Simulation summary

Within HLE17, Sc₃Ru₂Al in No. 123 is found to have a computed energy gap of 0.0 eV.
Within DFT-HSE06, a (001) slab of Ra₂GeO₄ in No. 139 (20.0 Å thick) is found to have a computed energy gap of 2.9 eV.
When bulk TiSi (Pnma) is measured, the band gap is 0 eV (metallic, no gap). A (100) slab of TiSi in No. 65 (9.0 Å thick) was studied in DFT-r2SCAN, where its computed energy gap equals 0.0 eV.
A (001) slab of Na₂TiO₃ (≈8 Å thick, Na → Li substitution at the outermost Na sites) was studied in HSEsol, where its computed energy gap equals 5.2 eV.
Within DFT-r2SCAN, SrCa₅SeTe₅ in No. 8 is found to have a computed energy gap of 2.0 eV.
Within DFT-HSE06, a (0001) slab of RhPd (~9 Å thick ({0001} of the parent hexagonal lattice), outermost Pd replaced by Li) is found to have a computed energy gap of 0.0 eV.
Within DFT-HSE06, a (100) slab of UBN in No. 63 (3.5 Å thick) is found to have a computed energy gap of 0.0 eV.
Within DFT-r2SCAN, CaBSi in No. 187 is found to have a computed energy gap of 0.0 eV.
Within r2SCAN+D3(BJ), a 2D form of SnTeS₄ in No. 12 (2 monolayers) is found to have a computed energy gap of 0.9 eV.
A (100) slab of CsBeF₃ in No. 19 (4.8 Å thick) was studied in sX-LDA, where its computed energy gap equals 8.8 eV.
LaSnO₂Br in No. 42 was studied in DFT-PBEsol, where its computed energy gap equals 2.2 eV.
Ba2ThAg2Se5 in C2/m was studied in DFT-r2SCAN, where its computed energy gap equals 1.4 eV.
Within DFT-r2SCAN, a (110) slab of ordered CoGa₀.₂Al₀.₈ in No. 123 (8.0 Å thick) is found to have a computed energy gap of 0.0 eV.
Pd₃Cu₃Sn₂ in No. 47 was studied in DFT-HSE06, where its computed energy gap equals 0.0 eV.
As measured, CdO (rocksalt, Fm-3m) has a band gap of 0.84 eV (300 K, indirect). wurtzite CdO was studied in HSEsol, where its computed energy gap equals 1.0 eV.
Experimentally, bulk Al (Fm-3m) has a band gap of 0 eV (a metal, no gap). The (001) surface of Al in P4132 (6.9 Å film) was studied in DFT-PBEsol, where its computed energy gap equals 0.0 eV.
The (11-20) surface of RaCa2Sb2 in P-3m1 (10.3 Å film) was studied in HISS+SOC, where its computed energy gap equals 1.7 eV.
Within DFT-PBEsol, the (100) surface of Ti4MoBi in C2/m (14.3 Å film) is found to have a computed energy gap of 0.0 eV.
Within HISS, YZr5Zn6 in Immm is found to have a computed energy gap of 0.0 eV.
Within DFT-r2SCAN, a (112̄0) slab of ordered Rb₂Se₀.₅Te₀.₅ in No. 166 (11.6 Å thick) is found to have a computed energy gap of 2.0 eV.
A (001) slab of Pt₃Ge₂Si₂ in No. 12 (14.9 Å thick) was studied in DFT-HSE06, where its computed energy gap equals 0.0 eV.
A (100) slab of YHf₂Zr₃N₆ in No. 12 (20.6 Å thick) was studied in DFT-HSE06, where its computed energy gap equals 0.0 eV.
Within DFT-PBEsol, the (11-20) surface of BaSrPtZn in R3m (4.4 Å film) is found to have a computed energy gap of 0.0 eV.
Within HISS, Sc₃NiZn₂ in No. 10 is found to have a computed energy gap of 0.0 eV.